Crystal & Symmetry & Method & Refractive index at 589 nm (across c) & Refractive index at 589 nm (along c) \\
\hline
WCrF6 & R-3, no. 148 & r2SCAN+U shifted to the HSE06 gap & 1.72 & 1.75 \\